[r2SCAN on r2SCAN+rVV10 geometries] pristine Cu(111), surface Cu atom (bonded to H and 9 Cu, and to Si of the adsorbate; 0.1 Å above the adsorbate-free surface's top heavy atom) beside reacted SiH3(NiPr2) (split into C6H16NSi (on Cu) and H (on Cu)), θ = 1.14 nm⁻² (remark: other products may be lower): Q_Bader of Cu (ground state) = 0.04 e, Bader charge of Cu with the core hole (hole charge included) = 0.55 e